First-principles data

crystal & method & maximum C–N bond distance in the adsorbate [Å] \\
\hline
Al-terminated Ni$_2$Al$_3$(10$\bar{1}$1) slab carrying adsorbed Ni(CH$_3$N(CH$_3$)CH$_2$C(CH$_3$)O) & rev-vdW-DF2 & 1.50 \\